Computed values

crystal & symmetry & method & remark & low-frequency dielectric constant & experimental value \\
\hline
copper sulfate & Pnma & HSE06+D3 & - & 7.2 & static permittivity = 10.3 (298 K, at 60 MHz) \\
spinel CoCr2O4 & Fd-3m & revPBE+D3 & D3 may have made this false & 16.5 & - \\
BaFeF4 & Cmc2_1 & r2SCAN, with HSE06's ε∞ & - & 10.5 & - \\
β-gallium oxide & - & DFT-PBE & - & 12.3 & static permittivity = 10 (approximate) \\